First-principles data

the reaction ZrCpCl3* + Al(CH3)2Cl* → ZrCpCl2* + Al(CH3)2Cl2* on Al-terminated D023-ZrAl3(110) by rev-vdW-DF2 (remark: further bonds break past the saddle) => Zr-Cl bond length in the transition state (breaking bond) 3.62 Å, forming Cl-Al bond distance at the TS 3.35 Å, absolute value of the transition-state imaginary frequency, frozen slab 36 1/cm, net QTAIM charge on the adsorbate in the transition state -2.42 e, ΔZPE‡ (forward) 0.01 eV